Computed values

## In2TeSe4 (#87), temperature: 300, doping: 20
DFT (r2SCAN) results
complexity factor with 10²⁰ electrons per cm³ at 300 K: 3.3
ratio of the best axis's peak power factor with electrons at 300 K to the worst axis's at that doping: 1.0
complexity factor with 10²⁰ holes per cm³ at 300 K: 8.7
ratio of the best axis's peak power factor with holes at 300 K to the worst axis's at that doping: 2.1

## InSbSe (#55), temperature: 300, doping: 20
DFT (r2SCAN) results
complexity factor with 10²⁰ electrons per cm³ at 300 K: 1.6
ratio of the best axis's peak power factor with electrons at 300 K to the worst axis's at that doping: 1.6
complexity factor with 10²⁰ holes per cm³ at 300 K: 1.7
ratio of the best axis's peak power factor with holes at 300 K to the worst axis's at that doping: 5.3

## chalcopyrite BeGeAs2, temperature: 300, doping: 20
DFT (r2SCAN) results
complexity factor with 10²⁰ electrons per cm³ at 300 K: 1.8
ratio of the best axis's peak power factor with electrons at 300 K to the worst axis's at that doping: 2.1
complexity factor with 10²⁰ holes per cm³ at 300 K: 2.6
ratio of the best axis's peak power factor with holes at 300 K to the worst axis's at that doping: 1.1